Task: estimate the GW (G0W0@PBE) result for LuNbO4 in P-4m2 (at 5 GPa) (remark: doubtful: the step to a band edge, which was taken from another method's bands, may not hold here).
Answer: theoretical band-gap energy 1.03 eV

Task: estimate the DFT (PBEsol) result for HfO8TiZr2 in P-4m2.
Answer: length of lattice vector a 3.528 angstrom, length of lattice vector c 10.29 angstrom, crystallographic density Dx 6.961 g/cm³, mean nearest-neighbour (NN) spacing 2.026 angstrom, shortest Hf–X distance (X in the first shell) 2.044 angstrom and maximum first-shell bond length around hafnium 2.044 angstrom

Task: estimate the CHGNet 0.3.0 (machine-learned potential) result for NbWSi4 in C2/m (-1% biaxial strain in the (001) plane).
Answer: atomic volume 14.2 Å3/atom

Task: estimate the PET-OMAD-S (machine-learned potential) result for CNNb2 in I4/mmm.
Answer: E_f -0.92 eV/atom

Q: What does PBE0 give for AuCsSe in Cmcm?
A: The theoretical band-gap energy is 3.01 eV.

Task: estimate the DFT (PBE) result for AgCl2Cu in P4/mmm.
Answer: single-crystal elastic constant C44 7.12 GPa, Hill-averaged Poisson ratio 0.442, longitudinal acoustic velocity (polycrystalline average) 3.306 km s⁻¹, speed of sound (shear waves, polycrystal) 1.064 km s⁻¹ and Debye characteristic temperature from elastic data 133.4 K

Q: What does r2SCAN+rVV10 give for Mo3Ru4Ti in Cmmm (on the lattice of TiNb3Ru4)?
A: The theoretical band-gap energy is 0.00 eV.

Task: estimate the PBE+U result for Au2Gd3InPt in Pnma.
Answer: length of lattice vector a 16.51 angstrom, lattice parameter b 4.591 angstrom and length of lattice vector c 8.832 angstrom